DFT results

amorphous HfO2 with 6.7 OH per nm², reaction O-H* + MoCl5 → O-MoCl4* + HCl at a full inhibitor layer of bis(dimethylamino)dimethylsilane (bound by SiMe2(NMe2)2 + H* → SiC4H12N* + C2H7N; 1.7 per nm²), less one molecule per cell,, 1.19 nm² cell by HSE06-D3(BJ)//r2SCAN+rVV10 (remark: not checked against measurements; one patch of a glass that a learned potential made) → ΔE_rxn (separated reactants → adsorbed products) -2.21 eV, ΔE, separated reactants → separated products -1.72 eV
pristine TiN(100), reaction GaCl3 → GaCl2* + Cl* at a full inhibitor layer of butanethiol (bound by BuSH → C4H9S* + ½ H2; 5.6 per nm²), A = 1.78 nm² per cell by r2SCAN+rVV10 (remark: not checked against measurements; other bonds change too; the inhibitors move aside, over an unknown barrier; the reference layer relaxed to a lower form) → ΔE_rxn (separated reactants → adsorbed products) 0.51 eV
clean (0001) surface of ruthenium, reaction [C6H5N]H* + NiCp2 → [C6H5N]Ni(C5H5)* + CpH (NiCp2 = bis(cyclopentadienyl)nickel) at a full inhibitor layer of aniline (bound by aniline → C6H6N* + ½ H2; 1.9 per nm²), less one molecule per cell,, A = 1.57 nm² per cell by rev-vdW-DF2//r2SCAN+rVV10 (remark: not checked against measurements; a spectator ligand has slipped on or left its metal) → ΔE_rxn (separated reactants → adsorbed products) -1.42 eV
clean (111) surface of copper, reaction [C6H6N]* + CoCp(CO)2 → C5H5* + [C6H6N]Co(CO)2 (CoCp(CO)2 = dicarbonyl(cyclopentadienyl)cobalt) at a full inhibitor layer of aniline (bound by aniline → C6H6N* + ½ H2; 5.4 per nm²), less one molecule per cell,, A = 1.48 nm² per cell by optB88-vdW//r2SCAN+rVV10 (remark: not checked against measurements) → ΔE, separated reactants → separated products 1.77 eV